Simulation summary

Re2Sn3Te10 (P-3m1) | r2SCAN+rVV10 | enthalpy of formation 0.07 eV per atom
In4AlAs4Sb (Imm2, No. 44) | GAM | enthalpy of formation -0.01 eV per atom
Mg4Hg3S6Se (R3m, No. 160) | SevenNet-0 (machine-learned potential) | enthalpy of formation -0.83 eV per atom
MgCdZn2O4 (P3m1, No. 156) | MACE-MPA-0 (machine-learned potential) | enthalpy of formation -1.74 eV per atom
Rh3Ni2Cu (P3m1, No. 156) | LDA (remark: doubtful: it includes the strain energy of another functional's geometry) | enthalpy of formation 0.13 eV per atom
HfSnPtSe6 (R3) | r2SCAN+rVV10 (remark: doubtful: it includes the strain energy of another functional's geometry) | enthalpy of formation -0.75 eV per atom
C6H22F4N2Sn (P-1, No. 2) | r2SCAN+D3(BJ) | enthalpy of formation -0.60 eV per atom
Ba2CdPb7 (P-4m2, No. 115) | mBEEF | enthalpy of formation -0.39 eV per atom
Li2In2Te3S (C2, No. 5) | PBEsol | enthalpy of formation -0.66 eV per atom
Sr4In5La (P4/mmm, No. 123) | optB88-vdW (remark: doubtful: it includes the strain energy of another functional's geometry) | enthalpy of formation -0.51 eV per atom
In6AlGaPtO8 (F-43m) | r²SCAN | enthalpy of formation -1.83 eV per atom
Ga4BSbAs4 (Imm2, No. 44) | PBEsol | enthalpy of formation -0.11 eV per atom